Computed values

Task: estimate the ωB97X-D3(BJ) result for gaseous c-C4H3F5⁺ (doublet, cation of: 1,1,2,2,3-pentafluorocyclobutane).
Answer: zero-point energy 1.944 eV

Task: estimate the ωB97X-D3(BJ) result for gaseous 4-FC6H4NH2 (name: 4-fluoroaniline).
Answer: zero-point energy 2.997 eV

Q: What does ωB97X-D3(BJ) give for gaseous GaMe2(CH2Ph)⁺ (doublet, cation of: (benzyl)dimethylgallium)?
A: The zero-point energy is 5.188 eV.

Q: What does ωB97X-D3(BJ) give for gaseous InH(NMe3)⁺ (doublet, cation of: hydrido(trimethylamine)indium)?
A: The zero-point energy is 3.491 eV.

Q: What does ωB97X-D3(BJ) give for gaseous SnMeCl3⁺ (doublet, cation of: trichloro(methyl)tin)?
A: The zero-point energy is 1.032 eV, the lowest harmonic wavenumber is 83 cm-1 and the highest harmonic wavenumber is 3251 cm-1.

Q: What does ωB97X-D3(BJ) give for gaseous Zn(OH)(dmap)⁻ (doublet, anion of: (1-dimethylamino-2-propoxo)(hydroxo)zinc) (remark: the ion is at best metastable)?
A: The zero-point energy is 5.011 eV.

Q: What does ωB97X-D3(BJ) give for gaseous ZrMe(OMe) (name: methoxo(methyl)zirconium) (remark: a ground state's spin is unsure)?
A: The zero-point energy is 2.029 eV.

Task: estimate the ωB97X-D3(BJ) result for gaseous SnH(NH2)⁺ (doublet, cation of: amidohydridotin).
Answer: zero-point energy 0.825 eV, lowest harmonic wavenumber 264 cm-1 and highest harmonic wavenumber 3676 cm-1

Task: estimate the ωB97X-D3(BJ) result for gaseous Ge(hmds) (name: (bis(trimethylsilyl)amido)germanium).
Answer: zero-point energy 6.278 eV

Task: estimate the ωB97X-D3(BJ) result for gaseous AlCl(OEt) (name: chloro(ethoxo)aluminium).
Answer: zero-point energy 1.971 eV

Q: What does ωB97X-D3(BJ) give for gaseous Au(CNMe)⁻ (singlet, in loosely held pieces, anion of: (methyl isocyanide)gold)?
A: The zero-point energy is 1.245 eV, the lowest harmonic wavenumber is 46 cm-1 and the highest harmonic wavenumber is 3202 cm-1.

Q: What does ωB97X-D3(BJ) give for gaseous TeH(NCO)⁻ (doublet, anion of: hydrido(isocyanato)tellurium)?
A: The zero-point energy is 0.483 eV, the lowest harmonic wavenumber is 54 cm-1 and the highest harmonic wavenumber is 2209 cm-1.

Task: estimate the ωB97X-D3(BJ) result for gaseous Si(OH)⁻ (triplet, anion of: hydroxosilicon).
Answer: zero-point energy 0.332 eV

Task: estimate the ωB97X-D3(BJ) result for gaseous AlCl2(PH3)⁻ (singlet, in loosely held pieces, anion of: dichloro(phosphine)aluminium).
Answer: zero-point energy 0.751 eV, lowest harmonic wavenumber 14 cm-1 and highest harmonic wavenumber 2493 cm-1

Task: estimate the ωB97X-D3(BJ) result for gaseous BF2Br⁻ (doublet, anion of: bromodifluoroborane) (remark: the ion is at best metastable).
Answer: zero-point energy 0.222 eV

Q: What does ωB97X-D3(BJ) give for gaseous c-C5H10⁺ (doublet, cation of: cyclopentane)?
A: The zero-point energy is 3.711 eV.

Task: estimate the ωB97X-D3(BJ) result for gaseous SiF2(OH)2⁺ (doublet, cation of: difluorodihydroxysilane).
Answer: zero-point energy 0.931 eV, lowest harmonic wavenumber 219 cm-1 and highest harmonic wavenumber 3706 cm-1

Q: What does ωB97X-D3(BJ) give for gaseous RuF2(OH) (name: difluoro(hydroxo)ruthenium)?
A: The zero-point energy is 0.468 eV, the lowest harmonic wavenumber is 151 cm-1 and the highest harmonic wavenumber is 3837 cm-1.

Q: What does ωB97X-D3(BJ) give for gaseous InH2F⁻ (doublet, anion of: fluorodihydridoindium)?
A: The zero-point energy is 0.315 eV.

Task: estimate the ωB97X-D3(BJ) result for gaseous AgI⁻ (doublet, anion of: silver monoiodide).
Answer: zero-point energy 0.009 eV and harmonic wavenumber 147 cm-1

Q: What does ωB97X-D3(BJ) give for gaseous As(NH2)⁻ (doublet, anion of: amidoarsenic)?
A: The zero-point energy is 0.667 eV.

Task: estimate the ωB97X-D3(BJ) result for gaseous GeS2 (name: germanium disulfide).
Answer: zero-point energy 0.092 eV

Task: estimate the ωB97X-D3(BJ) result for gaseous InMe2(NEt2)⁻ (doublet, anion of: (diethylamido)dimethylindium).
Answer: zero-point energy 5.637 eV

Q: What does ωB97X-D3(BJ) give for gaseous N2H4 (name: hydrazine)?
A: The zero-point energy is 1.468 eV, the lowest harmonic wavenumber is 452 cm-1 and the highest harmonic wavenumber is 3608 cm-1.

Task: estimate the ωB97X-D3(BJ) result for gaseous Sb(OMe)3⁺ (doublet, cation of: trimethoxoantimony).
Answer: zero-point energy 3.352 eV

Task: estimate the ωB97X-D3(BJ) result for gaseous Ge(OH)⁻ (triplet, anion of: hydroxogermanium).
Answer: zero-point energy 0.322 eV

Task: estimate the ωB97X-D3(BJ) result for gaseous HfCp2(OMe)2⁺ (doublet, cation of: bis(cyclopentadienyl)dimethoxohafnium).
Answer: zero-point energy 6.864 eV

Q: What does ωB97X-D3(BJ) give for gaseous GaCl(OH2) (name: aquachlorogallium)?
A: The zero-point energy is 0.682 eV, the lowest harmonic wavenumber is 149 cm-1 and the highest harmonic wavenumber is 3908 cm-1.

Task: estimate the ωB97X-D3(BJ) result for gaseous AlMe(OiPr)⁻ (singlet, anion of: isopropoxo(methyl)aluminium).
Answer: zero-point energy 3.593 eV

Task: estimate the ωB97X-D3(BJ) result for gaseous SiCl2(OSiMe3)⁻ (singlet, anion of: dichloro(trimethylsiloxo)silicon).
Answer: zero-point energy 3.240 eV

Q: What does ωB97X-D3(BJ) give for gaseous V(O)H2⁻ (triplet, anion of: dihydridooxovanadium)?
A: The zero-point energy is 0.330 eV.

Task: estimate the ωB97X-D3(BJ) result for gaseous TiCl(OMe)⁻ (doublet, anion of: chloro(methoxo)titanium).
Answer: zero-point energy 1.138 eV, lowest harmonic wavenumber 39 cm-1 and highest harmonic wavenumber 3011 cm-1